[RPBE//r2SCAN+rVV10] adsorbate-free (1-102) surface of alpha-phase Al2O3, etch step *OH + *OH → *O + H2O(g) (H2O forming from OH and a neighbouring OH; once the site has reacted with 2 HCl), in-plane cell area of 1.22 nm² (remark: not checked against measurements; a better way to the gas may need less; the initial surface may have a lower form): effective activation energy Ea,eff (largest rise from any state to any subsequent state, desorption included) = 2.76 eV
[RPBE//r2SCAN+rVV10] hydroxylated monoclinic ZrO2 (-111) surface with terminal OH, bridging OH and H2O at 2.3, 2.3 and 2.3 nm⁻², etch step *Zr + *OH + HI(g) → *Zr-I + H2O(g) (HI turning OH into H2O), in-plane cell area of 1.33 nm² (remark: not checked against measurements; no saddle was found): effective activation energy Ea,eff (largest rise from any state to any subsequent state, desorption included) = 0.40 eV
[r2SCAN+rVV10] Ti(0001) whose terrace holds 3.4 I atoms per nm², etch step *TiI2 + *I → TiI3(g) (the Ti is an adatom, and takes I from the terrace), cell area 1.19 nm² (remark: not checked against measurements; r2SCAN+rVV10's magnetism here may be an artefact; the open-shell product is less sure; the saddle may be that of another motion): Ea,overall (largest rise from any state to a later one, incl. desorption) = 5.68 eV
[ωB97M-V//r2SCAN+rVV10 with a CCSD(T) cluster correction] amorphous SiO2 with 4.1 OH per nm², etch step (*O)3SiF + HF(g) + NH3(g) → (*O)2SiF2 + *OH + NH3(g) (HF breaking the Si-O back bond, with NH3 as the proton's relay), at a site where one Si atom starts bonded to F at 1.59, O at 1.60, O at 1.63, O at 1.63 Å, 1.45 nm² cell (remark: r2SCAN+rVV10 missed its lab check on barriers; a better way to the gas may need less; one patch of a glass that a learned potential made; one site of one small amorphous model; the reference surface relaxed to a lower form; the surface is metastable, as it has a lower form): Ea,overall (largest rise from any state to a later one, incl. desorption) = 0.68 eV
[HSE06-D3(BJ)//r2SCAN+rVV10] hydroxylated cubic bixbyite Y2O3(111) with 3.1 bridging OH groups per nm², reaction O-H* + SiH3(NiPr2) → O-SiH3* + HNiPr2 (first ligand exchange), surface supercell of 1.94 nm² (remark: r2SCAN+rVV10 missed its lab check on barriers; a higher saddle may lie on the way; the path ends above the lowest product, and the step's own rise may be far lower): Ea,overall incl. desorption (largest energy increase from any state to a later one) = 1.29 eV
[HSE06-D3(BJ)//r2SCAN+rVV10] hydroxylated monoclinic HfO2(-111), with 2.3 terminal OH and 2.3 bridging OH per nm², reaction O-H* + O-SiCl3* → (O)2SiCl2* + HCl (later ligand exchange; following O-H* + SiCl4 → O-SiCl3* + HCl; the grafted Si is bonded to two O of the surface), simulation cell of area 1.31 nm² (remark: r2SCAN+rVV10 missed its lab check on barriers; other bonds change too; the forward barrier counts from a state in which a bond has already changed; the path ends above the lowest product, and the step's own rise may be far lower; the saddle may be that of another motion): overall ΔE‡ including the desorption step (greatest rise from any state to any that follows it) = 1.67 eV
[RPBE on rescaled rev-vdW-DF2 geometries] near-surface N diffusion into the Al-terminated RuAl(100) slab, 5.6 at./nm² of adsorbed N (4 per simulation cell), surface-to-subsurface migration of the weakest-bound atom between its most stable sites, final depth up to 2.15 Å, others as surface spectators (remark: not checked against measurements; the saddle leads to a state with another adatom moved): overall energy barrier without zero-point correction = 1.63 eV
[HSE06-D3(BJ)//r2SCAN+rVV10] Si(100)-(2×1):H, one H per surface dimer atom, reaction Si-H* + FeCp2 → Si-Fe(C5H5)* + CpH (ligand exchange on a hydrogen-ended surface), surface supercell of 1.18 nm² (remark: not checked against measurements; a spin crossing wasn't calculated; its electronic state is in doubt): Ea,overall incl. desorption (largest energy increase from any state to a later one) = 2.16 eV